Calculated properties

Compound, Symmetry, Functional, Formation energy [eV per atom]
tetragonal IrPtCo3Al5, P4mm, MACE-MPA-0 (machine-learned potential), -0.73
rhombohedral PbAl2ZrO6, R32, RPA@r2SCAN, -2.81
orthorhombic In5PSb4, Cmmm, DFT (PBEsol), 0.11
monoclinic Ba3Zn6Al3SiGe2, C2, DFT (PBEsol), -0.34
monoclinic SrCa4MgSe6, C2/m, hybrid DFT (HSE06), -2.06
tetragonal In3AuSb4, P4/mmm, DFT (r2SCAN), -0.04
rhombohedral Na2InBiBr6, R3, DFT (r2SCAN), -1.31
monoclinic CsInAs, C2/m, TM, -0.44
tetragonal Cd4HgSe5, I-4, DFT (PBEsol), -0.49
trigonal InSbSSe2, P3m1, PET-OMAD-S+D3(BJ) (machine-learned potential), -0.43
trigonal Co2PtAl3, P3m1, SevenNet-0 (machine-learned potential), -0.19
La2Pd4GaAl3, P-4m2, hybrid DFT (HSE06), -0.99
rhombohedral GaSc7N8, R-3m, DFT (PBEsol), -1.84
hexagonal TaSnSe2, P6_3/mmc, hybrid DFT (HSE06), -0.71
C24Cl16N2, P21/c, r2SCAN+rVV10, -0.03
In2SnGeTe4, P1, MACE-MPA-0 (machine-learned potential), -0.26
tetragonal Zn4O3S, I-42m, DFT (PBEsol), -1.26
rhombohedral KCd2Mg2As3, R-3m, DFT (PBEsol), -0.41
trigonal MgZn2O3, P-3m1, DFT (r2SCAN), -2.05
tetragonal Pd8Ag, I4/mmm, PET-OMat-S (machine-learned potential), 0.03
hexagonal Nb2Mo3N5, P-6m2, PET-OMat-S (machine-learned potential), -0.68
rhombohedral SrCaNI, R3m, hybrid DFT (HSE06), -1.22
monoclinic Pb5CdSn2Te8, Cm, DFT (PBEsol), -0.32
orthorhombic Cr2Pt2AgAu3, Fmmm, DFT (r2SCAN), -0.11